DFT results

Compound & Symmetry & System & Theory & Computed band gap [eV] \\
\hline
Nb$_2$W$_2$Ge$_3$Si$_5$ & P4mm, #99 & - & r²SCAN & 0.00 \\
hafnium zirconium tin sulfide (HfZrSn$_2$S$_8$) & C2/m, #12 & - & rVV10 & 0.00 \\
intermetallic CsMg$_2$Cd$_2$Bi$_3$ & P4mm, #99 & - & HSE06 & 0.48 \\
GaAl3As2Sb2 & P3m1 & - & HSE03 & 0.26 \\
Cd5S3Se2 & I-4m2 & -2% uniaxial strain along [001] & HSE06 & 1.78 \\
V$_2$BaAs$_2$O$_{11}$ & R$\bar{3}$m, #166 & - & HSE06 & 1.72 \\
YCoSi2 & Cmcm & on the lattice of LaCoSi2 & rVV10 & 0.00 \\
Zn$_2$PCl$_2$ & C2/m, #12 & cell parameters taken from Hg$_2$PCl$_2$ & DD-RSH-CAM+SOC & 3.09 \\
PbTi2O5 & Pmmn & - & GLLB-SC & 3.93 \\
intermetallic MnCoNi$_{10}$ & C2/m, #12 & - & HSE06 & 0.00 \\
YHf2N3 & P-3m1 & - & HSE03+SOC & 0.00 \\
θ-MnN & I4/mmm & +3% uniaxial strain along [110] & r²SCAN & 0.00 \\